Computed values

With DFT (PBEsol), we obtain for Ag2 Bi1 Cl6 Li1 (#146) a calculated VBM–CBM gap of 2.8 eV.
Calculations on Ba3SSe2 (Immm) with PET-OMAD-S (machine-learned potential) yield a Voigt–Reuss–Hill shear modulus of 21.50 GPa, a Young's modulus (Voigt–Reuss–Hill average) of 54.63 GPa, a Poisson's ratio (Voigt–Reuss–Hill average) of 0.270, a polycrystalline longitudinal sound velocity of 3.743 km/s, a S-wave velocity of the polycrystalline material of 2.100 km/s and a Debye temperature from elastic constants of 214.4 K.
With DFT-LDA, we obtain for ordered CdS₀.₂Se₀.₈ (#119) a cell volume per atom of 27 Å^3/atom.
Calculations on SrMgZn2Ge2 (P-3m1) with DFT (PBEsol) (remark: without LO-TO splitting) yield a top zone-centre optical mode of 224 cm⁻¹.
With r2SCAN meta-GGA, we obtain for MoSi2-type Ti2Pd (I4/mmm) an elastic stiffness c13 of 126.1 GPa, an elastic stiffness c33 of 186.8 GPa, an elastic stiffness c44 of 88.94 GPa, a Poisson's ratio (Voigt–Reuss–Hill average) of 0.307, a polycrystalline longitudinal sound velocity of 5.883 km/s and a S-wave velocity of the polycrystalline material of 3.102 km/s.
With r2SCAN+rVV10, we obtain for Ti3TaSe6Te2 (P2/m) (on the lattice of Hf3TaSe6Te2) (remark: without LO-TO splitting) a top zone-centre optical mode of 280 cm⁻¹.
Calculations on Ag1 Te2 Y1 (#12) with DFT (PBEsol) (remark: doubtful: it relaxed to a cell whose proportions differ from the given one's by over 8%) yield an incompressibility of 58 GPa.
Calculations on TaRu2Al (I-4m2) with rev-vdW-DF2 (remark: doubtful: it includes the strain energy of another functional's geometry) yield a heat of formation of -0.4 eV atom⁻¹.